First-principles data

[r2SCAN] ScMg₅Pd₂ (#71): imaginary part of the dielectric constant due to interband transitions at 0.5 eV = 99, imaginary part of the dielectric constant due to interband transitions at 0.75 eV = 83, imaginary part of the dielectric constant due to interband transitions at 1 eV = 38, imaginary part of the dielectric constant due to interband transitions at 1.25 eV = 19, imaginary part of the dielectric constant due to interband transitions at 1.5 eV = 16, imaginary part of the dielectric constant due to interband transitions at 2 eV = 10
[r2SCAN] Ta4AlC3 (P63/mmc): imaginary part of the dielectric constant due to interband transitions at 0.5 eV = 58, imaginary part of the dielectric constant due to interband transitions at 0.75 eV = 68, imaginary part of the dielectric constant due to interband transitions at 1 eV = 34, imaginary part of the dielectric constant due to interband transitions at 1.25 eV = 28, imaginary part of the dielectric constant due to interband transitions at 1.5 eV = 26, imaginary part of the dielectric constant due to interband transitions at 2 eV = 17
[r2SCAN] Pd₃PtAl₄ (#146): imaginary part of the dielectric constant due to interband transitions at 0.5 eV = 15, imaginary part of the dielectric constant due to interband transitions at 0.75 eV = 28, imaginary part of the dielectric constant due to interband transitions at 1 eV = 39, imaginary part of the dielectric constant due to interband transitions at 1.25 eV = 37, imaginary part of the dielectric constant due to interband transitions at 1.5 eV = 30, imaginary part of the dielectric constant due to interband transitions at 2 eV = 15
[r2SCAN] Ca₂Pd₃Ge₄Si (#115): imaginary part of the dielectric constant due to interband transitions at 3 eV = 12, imaginary part of the dielectric constant due to interband transitions at 5 eV = 7.6
[r2SCAN] TaNbMoRh (#99): imaginary part of the dielectric constant due to interband transitions at 3 eV = 21, imaginary part of the dielectric constant due to interband transitions at 5 eV = 15
[r2SCAN] Ca₃NiPd (#11): imaginary part of the dielectric constant due to interband transitions at 3 eV = 6.5, imaginary part of the dielectric constant due to interband transitions at 5 eV = 3.8
[r2SCAN] ThCu₂Sn₂ (#129): imaginary part of the dielectric constant due to interband transitions at 3 eV = 16, imaginary part of the dielectric constant due to interband transitions at 5 eV = 11
[r2SCAN] strontium digermanide (SrGe₂) (#186): imaginary part of the dielectric constant due to interband transitions at 0.5 eV = 3.3, imaginary part of the dielectric constant due to interband transitions at 0.75 eV = 3.0, imaginary part of the dielectric constant due to interband transitions at 1 eV = 2.6, imaginary part of the dielectric constant due to interband transitions at 1.25 eV = 3.9, imaginary part of the dielectric constant due to interband transitions at 1.5 eV = 7.2, imaginary part of the dielectric constant due to interband transitions at 2 eV = 14